Calculated properties

Calculations on FeCo3 (space group Pmmm) with DFT-PBEsol yield a net magnetic moment of 1.80 μB per atom.

Calculations on cubic titanium orthosilicate (TiSiO4) (space group F-43m) (initial space group F-43m) with DFT (r2SCAN) (remark: doubtful) yield a hole mass (harmonic mean over directions) of 1.663 m_e.